Calculated properties

When a neutral oxygen vacancy defect (site 4 of 10) in monoclinic Cr3K2O10 [#14] (periodic cell with 60 atoms) is calculated with TASK, the net spin magnetisation per cell is 2 μB and the largest atomic spin magnetic moment is 1.169 μB.
We ran r²SCAN on Cs2ZnCl3F2 [Amm2] and found that its density is 3.620 g/cm³, its average distance from each atom to its closest neighbor is 2.397 Å, its cell parameter a is 4.294 Å, its lattice parameter b is 9.438 Å, its c-axis lattice parameter is 10.76 Å and its ⟨dNN⟩ for F is 2.041 Å.
When monoclinic Ni4Ti4GeSi3 [#6] is calculated with LDA (VWN) (remark: doubtful: the average over energy may be far from the value at the Fermi level itself, and can even change the other way), the N(E) within ~0.4 eV of EF is 0.541 states/eV per atom.
When a neutral nickel antisite on the tungsten site in tetragonal NiRu2W [#123] (periodic cell with 32 atoms) is calculated with EV93, the N(E) within ~0.4 eV of EF is 0.876 states/eV per atom.
When bromine substituting for oxygen in rhombohedral ferric oxide [#167] (1-in-24 replacement) is calculated with HSE (remark: doubtful: the cells may be in different spin or electronic states, so their differences needn't come from the stated change), the net spin magnetisation per cell is 55 μB.
We ran HSE on aluminum substituting for scandium (site 2 of 2) in trigonal InScN2 [#156] (1-in-8 replacement) and found that its calculated widest DOS gap near the Fermi level EF is 2.149 eV and its calculated occupied-unoccupied gap is 2.149 eV.
When bismuth substituting for tungsten in monoclinic AlWO4 [#12] (1-in-8 replacement) is calculated with rev-vdW-DF2, the calculated widest DOS gap near the Fermi level EF is 0.437 eV and the calculated occupied-unoccupied gap is 0.000 eV.
We ran HSE on the (110) face of tetragonal AlInSc2N4 [#99] (thickness t = 11.1 Å) and found that its EA is 2.5 eV.